Computed values

We ran PET-MAD-S 1.6 (machine-learned potential) on the (110) surface of Sc4RhPd3 (P4/mmm) (11.3 Å film) and found that its surface energy γ is 1.39 J m-2.

We ran PET-OMat-S (machine-learned potential) on a neutral rhodium monovacancy (V_Rh) in monoclinic RhAu2Bi4 (C2/m, no. 12) (28-site supercell, all Δμ = 0 relative to the elemental phases) and found that its E_form is 0.37 eV.

When a (1 1 0) slab of orthorhombic RuFeIr4 (Pmmm, no. 47) (6.5 Å thin film) is calculated with HSE03 (remark: doubtful), the E_vac − EF is 5.18 eV.

We ran r²SCAN on Rb2SrCdAs2 (P-4m2) and found that its length of lattice vector a is 4.959 angstrom and its lattice constant c is 8.211 angstrom.

When a (0 0 1) slab of monoclinic NaRuBi2O6 (P21/c, no. 14) (12.0 Å thin film) is calculated with HISS (remark: not the ground state; doubtful: this k-mesh is coarse for a metal), the valence band maximum below the vacuum level is 5.68 eV.

When a neutral In vacancy (site 1 of 4) in In4AlP4Sb (Cm) (30-atom cell, from the pure elements) is calculated with SCAN+rVV10 (remark: doubtful: it includes the strain energy of another functional's geometry), the E_form is 4.20 eV.

When silver on a lattice site (Ag_Si) (site 2 of 3) in open-framework elemental silicon (Si24) (1/36 substitution) is calculated with SCC-DFTB (tight binding) (remark: doubtful: the moment doesn't fit the electron count, so bands are partly filled on this k-mesh), the total magnetic moment per cell is 0.539 Bohr magnetons and the maximum local spin moment is 0.137 Bohr magnetons.

We ran r2SCAN+rVV10 on a (1 0 1) slab of tetragonal Mg2Pt4Pd2B (I4/mmm, no. 139) (18.6 Å thin film) and found that its mean density of states in a window of roughly ±0.2 eV centred on EF is 0.456 states/eV per atom.

When monoclinic PdNi3GeSi3 (Pm, no. 6) is calculated with r2SCAN+SOC, the mean density of states in a window of roughly ±0.4 eV centred on EF is 0.294 states/eV per atom.

When tetragonal LiZnPO4 (lithium zinc orthophosphate) (I-4, no. 82) is calculated with GGA-PBEsol, the θD from elastic constants is 425.4 K.

We ran QSGW on tetragonal SnPbTi2O6 (I4mm, no. 107) and found that its calculated band-gap energy is 3.50 eV.

We ran GGA-PBEsol on hexagonal La3RhAl3Sn2 (P-62m, no. 189) and found that its mean density of states in a window of roughly ±0.2 eV centred on EF is 0.390 states/eV per atom, its Hill shear modulus is 45.53 GPa, its Young's modulus (Voigt–Reuss–Hill average) is 113.6 GPa, its single-crystal elastic constant C11 is 111.9 GPa, its single-crystal elastic constant C12 is 44.13 GPa and its single-crystal elastic constant C13 is 57.22 GPa.